DFT results

Task: estimate the GGA-PBEsol result for FeCoNi2 (space group Pmm2) (-3% biaxial strain in the (001) plane).
Answer: density of states N(E) averaged over approximately E_F ± 0.2 eV 0.729 states/eV per atom, spin polarisation of the electronic states near the Fermi level -55.99 %, largest local spin magnetic moment μ_spin 2.719 Bohr magnetons, energy difference ΔE with respect to the unstrained lattice 21.01 meV atom⁻¹ and half-trace of the in-plane stress tensor (compression negative) -10.62 GPa

Task: estimate the PBEsol+D3(BJ) result for Au2AgIn2 (space group P3m1, trigonal) (under 6 GPa pressure).
Answer: density of states N(E) averaged over approximately E_F ± 0.2 eV 0.347 states/eV per atom

Task: estimate the GGA-PBE result for ZnWO3 (space group R-3c, rhombohedral).
Answer: density of states N(E) averaged over approximately E_F ± 0.2 eV 0.450 states/eV per atom

Task: estimate the SCAN result for Ta2Nb2CN3 (space group P3m1, trigonal).
Answer: density of states N(E) averaged over approximately E_F ± 0.2 eV 0.250 states/eV per atom

Q: What does PW91 give for Pb2ZrNbO6 (space group P4/mmm, tetragonal) (uniaxial [001] strain of +2%)?
A: The density of states N(E) averaged over approximately E_F ± 0.2 eV is 0.335 states/eV per atom.

Q: What does GGA-PBE give for HfTiN (space group Cmmm, orthorhombic) (uniaxially strained by +2.4% along [010], zero transverse strain)?
A: The density of states N(E) averaged over approximately E_F ± 0.2 eV is 0.490 states/eV per atom, the energy difference ΔE with respect to the unstrained lattice is 9.499 meV atom⁻¹ and the tension-positive uniaxial stress is 8.519 GPa.

Q: What does GGA-PBEsol give for Nb3V2CN4 (space group Amm2, orthorhombic) (+1.5% biaxial strain parallel to (010))?
A: The density of states N(E) averaged over approximately E_F ± 0.2 eV is 0.407 states/eV per atom, the energy difference ΔE with respect to the unstrained lattice is 9.329 meV atom⁻¹ and the half-trace of the in-plane stress tensor (compression negative) is 10.32 GPa.

Q: What does r2SCAN meta-GGA give for ordered Si0.5Ge0.25Sn0.25 (space group P3m1, trigonal) (uniaxial [1-100] strain of -2.25%)?
A: The density of states N(E) averaged over approximately E_F ± 0.2 eV is 0.073 states/eV per atom, the energy difference ΔE with respect to the unstrained lattice is 4.514 meV atom⁻¹ and the tension-positive uniaxial stress is -2.558 GPa.

Task: estimate the r2SCAN meta-GGA result for Sn6CSi3 (space group Cm, monoclinic).
Answer: density of states N(E) averaged over approximately E_F ± 0.2 eV 0.142 states/eV per atom

Task: estimate the GGA-PBEsol result for TlGaBi2 (space group P4/mmm) (-1% biaxial strain in the (001) plane) (remark: doubtful).
Answer: density of states N(E) averaged over approximately E_F ± 0.2 eV 0.457 states/eV per atom, ⟨v_F⟩ 6.364 10⁵ m/s and energy difference ΔE with respect to the unstrained lattice 1.048 meV atom⁻¹

Task: estimate the GGA-PBE result for B1 ZrN (uniaxial [001] strain of -2.4%).
Answer: density of states N(E) averaged over approximately E_F ± 0.2 eV 0.327 states/eV per atom, ⟨v_F⟩ 10.16 10⁵ m/s, energy difference ΔE with respect to the unstrained lattice 11.68 meV atom⁻¹ and tension-positive uniaxial stress -13.03 GPa

Task: estimate the revPBE result for Na2LiBiO4 (space group P-6m2, hexagonal) (remark: doubtful).
Answer: density of states N(E) averaged over approximately E_F ± 0.2 eV 0.459 states/eV per atom